Computed values

| compound | symmetry | functional | ΔEf [eV atom⁻¹] |
|---|---|---|---|
| ordered ZrSi₀.₅Ge₀.₅O₄ | I4̄m2, #119 | SCAN+rVV10 | -3.22 |